DFT results

[r²SCAN+U+rVV10] β-NiUO4: theoretical density = 8.39 g cm⁻³, E_hull (compound itself excluded from the hull) = -8 meV per atom
[the study of a defect (r²SCAN+rVV10, along one configuration coordinate)] tetragonal Cd2SnSiAs4 (space group I-4, no. 82), Co_Si: full width at half-maximum (FWHM) of the defect-related PL band at 300 K = 0.15 eV
[a search for surface states (r²SCAN)] orthorhombic CdAl4As4S (space group Pmn21, no. 31): calculated total in-gap energy width of surface states = 0.05 eV, calculated energy by which filled surface states extend into the bandgap = 0.00 eV, calculated extent of unoccupied surface states into the band gap = 0.05 eV
[HSEsol] Cs16Ag8LaSc7Br48 (space group Fm-3m): mean atomic volume = 33 Å3/atom
[r2SCAN] Fe3Co4 (space group I4/mmm): signed spin polarisation of the current (majority +, minority −) = 80 %, lowest plasma frequency ωp along any direction = 6.68 eV, ωp (maximum over directions) = 6.86 eV, resistivity scaling figure of merit ρ0 × λ = 9.8 10⁻¹⁶ Ω m², product of bulk resistivity and mean free path along the most favourable axis = 8.8 10⁻¹⁶ Ω m², ρ × λ (worst-case axis) = 12.6 10⁻¹⁶ Ω m²
[r2SCAN] corundum-type Ti2O3 (space group R-3c), (01-12) surface: DFT-r2SCAN adsorption energy of atomic hydrogen = -0.13 eV
[r2SCAN] hexagonal Ca2Co2I(0001) (space group P63/mmc, no. 194): workfunction = 4.0 eV
[band alignment in G0W0 (on r²SCAN's bands)] rhombohedral In2HfBr6(0001) (space group R-3, no. 148): IP (G0W0) = 7.77 eV, depth of the G0W0 conduction band minimum below the vacuum level at the most stable surface = 3.36 eV
[r2SCAN] cubic Lu2O3 (space group Ia-3, no. 206): theoretical density = 9.51 g cm⁻³, cohesive energy = 7.30 eV/atom [experimental value: density = 9.4 g/cm³ (powder)]
[RPBE] hexagonal VCrB4(10-12) (space group P6/mmm, no. 191): Ead of H using RPBE = -0.30 eV, Ead of S using RPBE = -1.68 eV, RPBE adsorption energy of H relative to that of S = 1.38 eV
[the study of doping limits (r²SCAN+rVV10, against HSE06's band edges)] wurtz-stannite Ag2CdSiS4: n-type Fermi-level pinning position below the conduction band edge = 0.99 eV, lowest Fermi level attainable by p-type doping, referenced to the VBM = 0.17 eV, larger of the n-type and p-type doping limits = 0.99 eV
[HSE06] ZnAl2Te4 (space group I-4): calculated smallest direct band-gap energy Eg,dir = 2.56 eV